threefold-coordinated Si atom with one dangling bond and three Si neighbours, near the interface between HfSiO4 and Si(001), 0.6 Å into the Si from interface 1, the upper (001) face of Si against HfSiO4, total charge 0, reaction: among the atoms of Si• + HCl, a step that breaks Cl-H and forms Si-H; HSE06 hybrid DFT (remark: one path at one site in one model; not checked against measurements); energy of the initial state with respect to the neutral dangling bond plus free HCl 0.73 eV
SiO2 on Si0.5Ge0.5(001) strained to Si, Si dangling bond (backed by two Si and one Ge, a model of the Pb1 centre) near the interface, 1.0 Å into the Si0.5Ge0.5 from interface 1, total charge 0, reaction: Si• + HCl → Si-Cl + H; r2SCAN meta-GGA (remark: one path at one site in one model; not checked against measurements); energy of the initial state with respect to the neutral dangling bond plus free HCl -0.02 eV; E_FS − E(DB⁰) − E(HCl, gas) 1.32 eV; total-energy change from separated reactants to separated products 1.40 eV